Calculated properties

Q: What does RPA@r²SCAN give for Hf2TeSe (#7)?
A: The E_f is -0.9 eV/atom.

Q: What does DFT-PBEsol give for Y4CNO2 (#139)?
A: The atomic volume is 14 Å^3/atom.

Q: What does DFT-PBEsol give for AlIrTa (#189)?
A: The lowest zone-centre optic mode frequency (negative when imaginary) is 98.83 cm-1, the ρph(300 K) in the ab plane is 69.78 uOhm cm, the phonon-limited resistivity along the c axis at 300 K is 42.09 uOhm cm, the electron-phonon coupling parameter is 0.443 and the electron MFP at 300 K is 4.322 nm.

Q: What does DFT (LDA) give for InCu2Ni (#123)?
A: The E_f is -0.1 eV/atom.